r2SCAN predicts that interstitial H near the interface of amorphous HfO2 on amorphous SiO2 (0.5 Å into the amorphous SiO2 from interface 2, bonded to 1 O at charge +1, bonded to 1 Si at charge -1) (remark: one site in one model; a metastable level in HSE06; the H stays a proton, with its electrons on the stack's own atoms; the same calculation in HSE06 missed its lab check) has an ε(0/-1) − E_VBM, a-HfO2 of 1.74 eV.